r²SCAN gives a (110)-oriented surface of MnFe₂Ni₂ (P4/mmm) (film 3.5 angstroms in thickness) a total magnetic moment per atom of 2.4 μB per atom.
GGA-PBEsol predicts that a (100)-oriented surface of Co₃Pt (I4/mmm) (film 3.6 angstroms in thickness) has a total magnetic moment per atom of 1.5 μB per atom.
LDA gives the (101) surface of Zr5MnSb2 (I4/mcm) (12.2 Å film) a total magnetic moment per atom of 0.1 μB per atom.
r²SCAN predicts that MnSnSb₂O₈ (Cmmm) (remark: not the ground state) has a total magnetic moment per atom of 0.4 μB per atom.
HISS gives a (11-20)-oriented surface of CsMnBiCl₆ (P312) (film 10.2 angstroms in thickness) a total magnetic moment per atom of 0.6 μB per atom.
HSE06 gives Nb₂Co₇ (C2/m) a total magnetic moment per atom of 1.2 μB per atom.
HSE06 gives a (110)-oriented surface of Fe₂CoPtNi₂ (P4mm) (film 5.5 angstroms in thickness) a total magnetic moment per atom of 1.8 μB per atom.
HSE06 predicts that EuCa₂Pb₄ (Immm) has a total magnetic moment per atom of 1.0 μB per atom.